Relaxed structures from a DFT study of a neutral Zn atom on Ga's site in clean GaAs(001)-c(4×4)β, strained by −3.0% in its plane

They can include metastable forms and reference structures, such as a clean host or a free molecule. Learned potentials proposed many of the starting structures, and made any amorphous part.

A slab (As62Ga47H12Zn), relaxed in r2SCAN+rVV10 with the first 28 atoms held:
122
Lattice="10.9565 0 0 0 10.9565 0 0 0 32.5" pbc="T T F"
H 3.302 0.563 6
H 8.78 0.563 6
H 4.915 2.176 6
H 10.394 2.176 6
H 0.563 3.302 6
H 6.041 3.302 6
H 3.302 6.041 6
H 8.78 6.041 6
H 4.915 7.654 6
H 10.394 7.654 6
H 0.563 8.78 6
H 6.041 8.78 6
As 4.109 1.37 7.02
As 9.587 1.37 7.02
As 1.37 4.109 7.02
As 6.848 4.109 7.02
As 4.109 6.848 7.02
As 9.587 6.848 7.02
As 1.37 9.587 7.02
As 6.848 9.587 7.02
Ga 0 0 8.461
Ga 5.478 0 8.461
Ga 2.739 2.739 8.461
Ga 8.217 2.739 8.461
Ga 0 5.478 8.461
Ga 5.478 5.478 8.461
Ga 2.739 8.217 8.461
Ga 8.217 8.217 8.461
As 1.385 1.33 9.907
As 6.861 1.331 9.914
As 4.07 4.121 9.916
As 9.547 4.123 9.905
As 1.382 6.81 9.912
As 6.863 6.807 9.905
As 4.068 9.603 9.906
As 9.549 9.6 9.914
Ga 5.44 2.699 11.341
Ga 10.918 2.701 11.317
Ga 5.44 8.179 11.313
Ga 10.919 8.179 11.336
Ga 2.663 5.407 11.407
Ga 8.141 5.402 11.396
Ga 2.67 10.887 11.4
Ga 8.145 10.883 11.408
As 4.063 1.321 12.799
As 9.553 1.333 12.785
As 1.288 4.037 12.827
As 6.784 4.045 12.838
As 4.07 6.817 12.781
As 9.539 6.798 12.79
As 1.308 9.522 12.836
As 6.774 9.507 12.824
Ga 2.696 2.695 14.269
Ga 8.176 2.668 14.272
Ga 5.4 5.435 14.265
Ga 10.881 5.423 14.272
Ga 8.164 8.148 14.266
Ga 2.712 8.168 14.272
Ga 5.432 10.908 14.273
Ga 10.905 10.923 14.268
As 1.33 1.315 15.726
As 6.784 1.33 15.688
As 4.07 4.046 15.69
As 9.52 4.06 15.742
As 1.321 6.792 15.69
As 6.797 6.782 15.725
As 4.056 9.546 15.743
As 9.53 9.537 15.692
Zn 5.423 2.68 17.127
Ga 2.692 5.401 17.122
Ga 10.914 8.172 17.133
Ga 8.15 10.926 17.123
Ga 10.911 2.684 17.187
Ga 8.136 5.414 17.223
Ga 5.437 8.158 17.188
Ga 2.694 10.922 17.221
As 9.526 1.29 18.61
As 4.074 1.371 18.608
As 6.757 4.002 18.604
As 1.355 4.052 18.616
As 4.031 6.765 18.599
As 9.565 6.818 18.602
As 1.283 9.53 18.619
As 6.811 9.573 18.606
Ga 8.155 2.683 20.047
Ga 5.368 5.337 20.038
Ga 10.93 5.427 20.048
Ga 2.667 8.151 20.046
Ga 8.241 8.249 20.04
Ga 5.403 10.937 20.044
Ga 2.699 2.665 20.108
Ga 10.891 10.903 20.11
As 6.793 6.803 21.298
As 3.979 9.601 21.45
As 1.307 1.317 21.538
As 6.795 1.314 21.537
As 9.618 3.978 21.453
As 1.319 6.791 21.545
As 4.029 4.031 21.64
As 9.555 9.561 21.648
Ga 8.169 5.424 22.659
Ga 5.422 8.169 22.673
Ga 2.66 10.919 23.037
Ga 8.264 0.145 23.075
Ga 5.319 2.491 23.064
Ga 10.926 2.665 23.053
Ga 2.495 5.313 23.074
Ga 0.139 8.268 23.071
As 6.854 4.154 24.224
As 9.435 6.735 24.229
As 4.152 6.853 24.232
As 6.732 9.44 24.236
As 3.917 1.299 24.646
As 9.664 1.335 24.66
As 1.303 3.921 24.664
As 1.331 9.667 24.654
As 5.887 5.882 25.705
As 7.703 7.703 25.707
As 8.532 3.226 25.769
As 10.366 5.054 25.771
As 3.219 8.536 25.77
As 5.046 10.372 25.771

A slab (As62Ga47H12Zn), relaxed in r2SCAN+rVV10 with the first 28 atoms held:
122
Lattice="10.9565 0 0 0 10.9565 0 0 0 32.5" pbc="T T F"
H 3.302 0.563 6
H 8.78 0.563 6
H 4.915 2.176 6
H 10.394 2.176 6
H 0.563 3.302 6
H 6.041 3.302 6
H 3.302 6.041 6
H 8.78 6.041 6
H 4.915 7.654 6
H 10.394 7.654 6
H 0.563 8.78 6
H 6.041 8.78 6
As 4.109 1.37 7.02
As 9.587 1.37 7.02
As 1.37 4.109 7.02
As 6.848 4.109 7.02
As 4.109 6.848 7.02
As 9.587 6.848 7.02
As 1.37 9.587 7.02
As 6.848 9.587 7.02
Ga 0 0 8.461
Ga 5.478 0 8.461
Ga 2.739 2.739 8.461
Ga 8.217 2.739 8.461
Ga 0 5.478 8.461
Ga 5.478 5.478 8.461
Ga 2.739 8.217 8.461
Ga 8.217 8.217 8.461
As 1.383 1.331 9.911
As 6.859 1.332 9.911
As 4.072 4.119 9.912
As 9.548 4.122 9.907
As 1.381 6.811 9.91
As 6.862 6.809 9.907
As 4.069 9.601 9.91
As 9.551 9.599 9.912
Ga 5.435 2.694 11.337
Ga 10.916 2.702 11.328
Ga 5.441 8.177 11.325
Ga 10.924 8.183 11.336
Ga 2.664 5.405 11.397
Ga 8.144 5.405 11.395
Ga 2.666 10.883 11.403
Ga 8.144 10.885 11.397
As 4.063 1.321 12.8
As 9.539 1.331 12.785
As 1.297 4.045 12.828
As 6.783 4.043 12.832
As 4.068 6.802 12.782
As 9.541 6.801 12.789
As 1.306 9.52 12.842
As 6.781 9.516 12.825
Ga 2.667 2.666 14.27
Ga 8.177 2.685 14.272
Ga 5.418 5.436 14.264
Ga 10.888 5.431 14.272
Ga 2.729 8.17 14.274
Ga 8.172 8.156 14.265
Ga 5.403 10.879 14.275
Ga 10.908 10.94 14.269
As 1.339 1.294 15.724
As 6.789 1.312 15.693
As 4.052 4.052 15.694
As 9.53 4.061 15.74
As 1.322 6.802 15.692
As 6.8 6.791 15.722
As 9.539 9.539 15.693
As 4.036 9.553 15.74
Ga 2.675 5.417 17.139
Ga 8.166 10.909 17.139
Ga 5.408 2.668 17.154
Ga 10.928 2.667 17.169
Ga 8.153 5.431 17.202
Ga 5.421 8.174 17.169
Ga 10.928 8.187 17.153
Zn 2.679 10.905 17.204
As 4.042 1.336 18.611
As 9.543 1.284 18.609
As 1.349 4.046 18.616
As 6.773 4.025 18.61
As 4.025 6.783 18.599
As 9.565 6.817 18.603
As 1.298 9.548 18.618
As 6.806 9.565 18.605
Ga 8.165 2.655 20.048
Ga 5.338 5.35 20.043
Ga 10.931 5.427 20.048
Ga 2.639 8.162 20.044
Ga 8.242 8.248 20.042
Ga 5.424 10.953 20.044
Ga 2.717 2.684 20.108
Ga 10.902 10.874 20.108
As 6.793 6.796 21.293
As 9.612 3.978 21.445
As 3.98 9.608 21.433
As 1.315 1.318 21.521
As 6.804 1.313 21.553
As 1.32 6.785 21.553
As 4.028 4.039 21.656
As 9.55 9.56 21.656
Ga 8.168 5.421 22.662
Ga 5.417 8.173 22.662
Ga 10.931 2.66 23.04
Ga 2.664 10.923 23.026
Ga 8.271 0.139 23.088
Ga 5.322 2.495 23.07
Ga 2.491 5.318 23.088
Ga 0.138 8.266 23.07
As 6.856 4.154 24.229
As 9.435 6.733 24.229
As 4.151 6.86 24.231
As 6.729 9.437 24.232
As 3.916 1.299 24.644
As 1.333 9.672 24.645
As 9.676 1.335 24.661
As 1.298 3.914 24.663
As 5.884 5.886 25.704
As 7.701 7.702 25.706
As 8.536 3.222 25.771
As 10.366 5.051 25.771
As 3.217 8.543 25.768
As 5.046 10.373 25.769

A slab (As62Ga47H12Zn, net moment 0.4 μB), relaxed in r2SCAN+rVV10 with the first 28 atoms held:
122
Lattice="10.9565 0 0 0 10.9565 0 0 0 32.5" pbc="T T F"
H 3.302 0.563 6
H 8.78 0.563 6
H 4.915 2.176 6
H 10.394 2.176 6
H 0.563 3.302 6
H 6.041 3.302 6
H 3.302 6.041 6
H 8.78 6.041 6
H 4.915 7.654 6
H 10.394 7.654 6
H 0.563 8.78 6
H 6.041 8.78 6
As 4.109 1.37 7.02
As 9.587 1.37 7.02
As 1.37 4.109 7.02
As 6.848 4.109 7.02
As 4.109 6.848 7.02
As 9.587 6.848 7.02
As 1.37 9.587 7.02
As 6.848 9.587 7.02
Ga 0 0 8.461
Ga 5.478 0 8.461
Ga 2.739 2.739 8.461
Ga 8.217 2.739 8.461
Ga 0 5.478 8.461
Ga 5.478 5.478 8.461
Ga 2.739 8.217 8.461
Ga 8.217 8.217 8.461
As 1.381 1.333 9.911
As 6.862 1.327 9.909
As 4.071 4.118 9.917
As 9.554 4.121 9.904
As 1.377 6.81 9.909
As 6.86 6.812 9.91
As 4.07 9.605 9.903
As 9.55 9.598 9.916
Ga 5.465 2.71 11.339
Ga 10.923 2.707 11.33
Ga 5.42 8.173 11.326
Ga 10.919 8.176 11.339
Ga 2.678 5.429 11.406
Ga 8.138 5.388 11.395
Ga 2.672 10.89 11.398
Ga 8.145 10.884 11.407
As 4.067 1.332 12.793
As 9.549 1.334 12.794
As 1.31 4.043 12.834
As 6.767 4.066 12.833
As 4.09 6.796 12.788
As 9.532 6.799 12.791
As 1.309 9.524 12.835
As 6.776 9.507 12.831
Ga 8.167 2.71 14.242
Ga 2.728 8.151 14.243
Ga 2.708 2.691 14.28
Zn 5.426 5.449 14.259
Ga 10.889 5.429 14.262
Ga 8.155 8.138 14.279
Ga 5.414 10.904 14.262
Ga 10.905 10.921 14.261
As 1.323 1.317 15.722
As 6.8 1.325 15.685
As 4.075 4.08 15.685
As 9.524 4.067 15.735
As 1.334 6.792 15.685
As 6.786 6.779 15.722
As 4.062 9.53 15.735
As 9.534 9.539 15.691
Ga 5.403 2.691 17.12
Ga 2.687 5.396 17.128
Ga 10.923 8.17 17.123
Ga 8.166 10.916 17.132
Ga 10.911 2.692 17.18
Ga 8.152 5.458 17.19
Ga 5.465 8.156 17.181
Ga 2.688 10.905 17.188
As 4.064 1.345 18.617
As 9.537 1.292 18.61
As 6.776 4.026 18.598
As 1.344 4.06 18.624
As 4.03 6.778 18.591
As 9.58 6.82 18.608
As 1.29 9.533 18.616
As 6.818 9.575 18.616
Ga 8.16 2.667 20.043
Ga 5.347 5.348 20.03
Ga 2.671 8.156 20.043
Ga 8.254 8.249 20.038
Ga 2.695 2.691 20.106
Ga 10.932 5.435 20.057
Ga 5.433 10.933 20.058
Ga 10.9 10.902 20.106
As 6.799 6.797 21.285
As 9.61 3.982 21.447
As 3.981 9.609 21.448
As 1.319 1.318 21.53
As 6.801 1.323 21.55
As 1.326 6.799 21.549
As 4.034 4.034 21.642
As 9.564 9.563 21.648
Ga 8.168 5.426 22.66
Ga 5.428 8.167 22.659
Ga 10.928 2.667 23.038
Ga 2.666 10.926 23.039
Ga 8.275 0.143 23.075
Ga 5.322 2.499 23.072
Ga 2.499 5.32 23.073
Ga 0.145 8.274 23.073
As 6.858 4.159 24.229
As 9.439 6.738 24.225
As 4.16 6.857 24.228
As 6.738 9.438 24.225
As 3.921 1.303 24.651
As 9.676 1.336 24.655
As 1.304 3.921 24.653
As 1.336 9.673 24.657
As 5.891 5.891 25.707
As 7.709 7.708 25.703
As 8.54 3.226 25.766
As 10.372 5.055 25.764
As 3.228 8.54 25.765
As 5.057 10.372 25.764

A slab (As62Ga47H12Zn, net moment 0.3 μB), relaxed in r2SCAN+rVV10 with the first 28 atoms held:
122
Lattice="10.9565 0 0 0 10.9565 0 0 0 32.5" pbc="T T F"
H 3.302 0.563 6
H 8.78 0.563 6
H 4.915 2.176 6
H 10.394 2.176 6
H 0.563 3.302 6
H 6.041 3.302 6
H 3.302 6.041 6
H 8.78 6.041 6
H 4.915 7.654 6
H 10.394 7.654 6
H 0.563 8.78 6
H 6.041 8.78 6
As 4.109 1.37 7.02
As 9.587 1.37 7.02
As 1.37 4.109 7.02
As 6.848 4.109 7.02
As 4.109 6.848 7.02
As 9.587 6.848 7.02
As 1.37 9.587 7.02
As 6.848 9.587 7.02
Ga 0 0 8.461
Ga 5.478 0 8.461
Ga 2.739 2.739 8.461
Ga 8.217 2.739 8.461
Ga 0 5.478 8.461
Ga 5.478 5.478 8.461
Ga 2.739 8.217 8.461
Ga 8.217 8.217 8.461
As 1.387 1.332 9.905
As 6.858 1.332 9.916
As 4.066 4.122 9.911
As 9.551 4.12 9.911
As 1.38 6.811 9.915
As 6.86 6.815 9.904
As 4.072 9.599 9.91
As 9.55 9.594 9.911
Ga 5.451 2.725 11.339
Ga 10.912 2.681 11.329
Ga 5.447 8.184 11.327
Ga 10.917 8.178 11.339
Ga 2.664 5.406 11.406
Ga 8.127 5.399 11.394
Ga 2.673 10.89 11.397
Ga 8.169 10.899 11.406
As 4.074 1.326 12.794
As 9.533 1.352 12.792
As 1.289 4.04 12.834
As 6.807 4.027 12.834
As 4.072 6.813 12.79
As 9.539 6.792 12.792
As 1.311 9.524 12.836
As 6.78 9.529 12.831
Ga 5.443 5.426 14.234
Ga 10.889 10.939 14.238
Ga 2.692 2.677 14.258
Zn 8.192 2.695 14.266
Ga 10.872 5.414 14.285
Ga 2.711 8.167 14.265
Ga 8.171 8.156 14.256
Ga 5.429 10.921 14.284
As 1.315 1.321 15.719
As 6.818 1.336 15.684
As 9.518 4.049 15.742
As 4.066 4.062 15.687
As 1.323 6.796 15.689
As 6.804 6.786 15.717
As 4.058 9.539 15.74
As 9.53 9.55 15.687
Ga 5.433 2.662 17.12
Ga 2.683 5.417 17.131
Ga 10.913 8.182 17.122
Ga 8.146 10.92 17.128
Ga 10.91 2.712 17.18
Ga 8.18 5.431 17.189
Ga 5.446 8.158 17.181
Ga 2.679 10.915 17.188
As 9.538 1.289 18.602
As 4.055 1.356 18.617
As 6.774 4.028 18.598
As 1.36 4.059 18.625
As 4.032 6.777 18.6
As 9.569 6.832 18.608
As 1.286 9.538 18.616
As 6.821 9.56 18.614
Ga 8.164 2.664 20.036
Ga 5.351 5.345 20.038
Ga 10.933 5.439 20.043
Ga 2.666 8.162 20.043
Ga 5.43 10.931 20.043
Ga 2.698 2.695 20.119
Ga 8.251 8.249 20.051
Ga 10.896 10.908 20.106
As 6.798 6.795 21.294
As 9.613 3.984 21.438
As 3.981 9.613 21.445
As 1.317 1.319 21.533
As 6.799 1.321 21.54
As 1.322 6.8 21.546
As 4.038 4.037 21.652
As 9.564 9.568 21.652
Ga 8.172 5.422 22.66
Ga 5.424 8.171 22.659
Ga 10.925 2.672 23.036
Ga 2.666 10.927 23.04
Ga 8.271 0.147 23.073
Ga 5.327 2.495 23.072
Ga 2.497 5.325 23.074
Ga 0.145 8.275 23.074
As 6.862 4.156 24.229
As 9.44 6.737 24.225
As 4.157 6.861 24.228
As 6.737 9.44 24.225
As 3.923 1.304 24.651
As 9.673 1.341 24.653
As 1.302 3.923 24.652
As 1.337 9.674 24.657
As 5.89 5.89 25.702
As 7.707 7.707 25.701
As 8.542 3.228 25.771
As 10.372 5.058 25.767
As 3.227 8.542 25.768
As 5.057 10.372 25.766

A slab (As62Ga47H12Zn, net moment 0.3 μB), relaxed in r2SCAN+rVV10 with the first 28 atoms held:
122
Lattice="10.9565 0 0 0 10.9565 0 0 0 32.5" pbc="T T F"
H 3.302 0.563 6
H 8.78 0.563 6
H 4.915 2.176 6
H 10.394 2.176 6
H 0.563 3.302 6
H 6.041 3.302 6
H 3.302 6.041 6
H 8.78 6.041 6
H 4.915 7.654 6
H 10.394 7.654 6
H 0.563 8.78 6
H 6.041 8.78 6
As 4.109 1.37 7.02
As 9.587 1.37 7.02
As 1.37 4.109 7.02
As 6.848 4.109 7.02
As 4.109 6.848 7.02
As 9.587 6.848 7.02
As 1.37 9.587 7.02
As 6.848 9.587 7.02
Ga 0 0 8.461
Ga 5.478 0 8.461
Ga 2.739 2.739 8.461
Ga 8.217 2.739 8.461
Ga 0 5.478 8.461
Ga 5.478 5.478 8.461
Ga 2.739 8.217 8.461
Ga 8.217 8.217 8.461
As 1.379 1.333 9.912
As 6.866 1.332 9.908
As 4.072 4.12 9.918
As 9.545 4.122 9.904
As 1.382 6.814 9.909
As 6.859 6.811 9.909
As 4.071 9.595 9.904
As 9.551 9.598 9.916
Ga 5.434 2.679 11.338
Ga 10.929 2.726 11.33
Ga 5.438 8.179 11.328
Ga 10.927 8.185 11.338
Ga 2.647 5.399 11.406
Ga 8.145 5.407 11.394
Ga 2.691 10.898 11.397
Ga 8.151 10.892 11.406
As 4.05 1.342 12.792
As 9.557 1.337 12.794
As 1.317 4.021 12.837
As 6.778 4.047 12.831
As 4.069 6.802 12.791
As 9.542 6.803 12.791
As 1.313 9.536 12.834
As 6.779 9.517 12.832
Ga 10.905 5.413 14.241
Ga 5.398 10.922 14.242
Zn 2.695 2.673 14.261
Ga 8.183 2.695 14.262
Ga 5.411 5.429 14.277
Ga 2.709 8.168 14.262
Ga 8.172 8.155 14.258
Ga 10.921 10.939 14.28
As 1.339 1.335 15.722
As 6.793 1.321 15.685
As 4.042 4.048 15.688
As 9.542 4.063 15.735
As 1.326 6.787 15.685
As 6.802 6.797 15.722
As 4.055 9.549 15.735
As 9.534 9.541 15.691
Ga 5.42 2.709 17.12
Ga 2.703 5.415 17.129
Ga 10.922 8.172 17.123
Ga 8.166 10.918 17.131
Ga 10.92 2.665 17.178
Ga 8.16 5.43 17.19
Ga 5.435 8.167 17.181
Ga 2.659 10.916 17.186
As 9.529 1.292 18.618
As 4.062 1.353 18.602
As 6.783 4.026 18.615
As 1.35 4.06 18.608
As 4.028 6.787 18.608
As 9.572 6.82 18.6
As 1.288 9.527 18.624
As 6.816 9.569 18.606
Ga 5.348 5.352 20.037
Ga 10.935 5.431 20.043
Ga 8.25 8.248 20.037
Ga 5.428 10.938 20.044
Ga 2.696 2.694 20.099
Ga 8.163 2.663 20.057
Ga 2.665 8.162 20.057
Ga 10.897 10.9 20.106
As 6.8 6.8 21.291
As 9.617 3.985 21.448
As 3.983 9.619 21.448
As 1.32 1.32 21.525
As 6.794 1.318 21.55
As 1.319 6.794 21.549
As 4.032 4.034 21.643
As 9.561 9.562 21.647
Ga 8.172 5.427 22.66
Ga 5.427 8.174 22.659
Ga 10.932 2.668 23.037
Ga 2.665 10.932 23.039
Ga 8.271 0.141 23.074
Ga 5.319 2.498 23.072
Ga 2.496 5.319 23.074
Ga 0.141 8.272 23.073
As 6.858 4.158 24.225
As 9.438 6.738 24.229
As 4.157 6.86 24.224
As 6.736 9.439 24.23
As 3.918 1.307 24.655
As 9.675 1.337 24.651
As 1.305 3.919 24.657
As 1.335 9.675 24.653
As 5.887 5.888 25.701
As 7.704 7.705 25.706
As 8.538 3.224 25.764
As 10.37 5.053 25.766
As 3.224 8.541 25.763
As 5.053 10.373 25.766
